{"compound": "4H-SiC(000-1) with each top C singly capped by H, 6.1 H per nm² of which are replaced by F", "system": "0.98 nm² cell", "method": "r²SCAN+rVV10", "remark": "a rebuilt layer, which a real surface needn't reach; on the hexagonally stacked one of this polytype's two terraces; this method missed its lab check on level shifts", "valence-band maximum (VBM) of the upper half-slab on the absolute vacuum scale [eV]": -5.82, "lowest unoccupied eigenvalue of the upper half of the slab, aligned to the vacuum level [eV]": -3.52}